Calculated properties

Within r2SCAN+rVV10, the band of the bend of OH bonded to Si (2 modes per cell) at the reacting site after the step O-H* + Si(nPr)Cl3 → O-Si(nPr)Cl2* + HCl on α-cristobalite SiO2(101) with 4.9 single silanols per nm² (1.6 nm² cell) (remark: not checked against measurements; the product may have lower forms; less sure, as it couples to atoms that were held) is found to have an infrared band strength per cell for out-of-plane polarisation of 73 km/mol.
The band of the bend of OH bonded to two Hf (the 3rd highest in wavenumber of 4 such; one mode per cell) at the reacting site after the step O-H* + WF6 → O-WF5* + HF on OH-covered monoclinic HfO₂(1̄11) (2.3 terminal OH nm⁻², 2.3 bridging OH nm⁻²) (in-plane cell area of 1.3 nm²) was studied in PBEsol (remark: not checked against measurements; the product may have lower forms; less sure, as it couples to atoms that were held; rough, from few k-points), where its IR intensity per cell summed over both in-plane directions equals 250 km/mol.